crystal	symmetry	system	functional	remark	substitution energy [eV]
SrCu3O4 (strontium copper oxide)	Cmmm	Sb incorporated on the Cu sublattice (site 1 of 2), sublattice concentration 1/12	PBEsol	doubtful	-0.52
bixbyite indium oxide	Ia-3	Rh incorporated on the In sublattice (site 1 of 2), sublattice concentration 1/16	MS0	doubtful: it includes the strain energy of another functional's geometry	1.81
Cr2Se2ClI	Pmm2	S substituting for I, 1 in 4	SevenNet-l3i5 (machine-learned potential)	doubtful: it includes the strain energy of another functional's geometry	0.23
wolframite indium tantalate	-	Lu incorporated on the Ta sublattice, sublattice concentration 1/4	HSE06	-	4.70
Sr4Pt3P (strontium platinum phosphide)	Pmm2	La incorporated on the Sr sublattice (next to 4 P and 3 Pt), sublattice concentration 1/16	PBEsol	-	-0.48
Ca2MgO3 (calcium magnesium oxide)	Immm	S incorporated on the O sublattice (site 2 of 2), sublattice concentration 1/15	LDA	doubtful: it includes the strain energy of another functional's geometry	3.78
NaLaFeWO6	P21	Zr substituting for La, 1 in 4	PBEsol	-	1.54
La8GeP3Te4	R-3m	I incorporated on the Te sublattice (site 1 of 2), sublattice concentration 1/8	PET-MAD-S 1.6 (machine-learned potential)	-	0.61
MgZn5S5Se	P3m1	Bi incorporated on the Se sublattice, sublattice concentration 1/4	PBEsol+D3(BJ)	doubtful: it includes the strain energy of another functional's geometry	3.04
RbKAuP (rubidium potassium gold phosphide)	P2_1/m	Pb incorporated on the Au sublattice, sublattice concentration 1/8	r2SCAN	doubtful	1.74
intermetallic Hf2PdAg3	P4mm	Cu incorporated on the Pd sublattice, sublattice concentration 1/4	PET-OMat-S (machine-learned potential)	-	1.39
In2AlSb3 (indium aluminum antimonide)	P1	Se incorporated on the Sb sublattice (next to 3 Al, 1 In and 2 Sb), sublattice concentration 1/18	HSE06	doubtful: it includes the strain energy of another functional's geometry	-0.54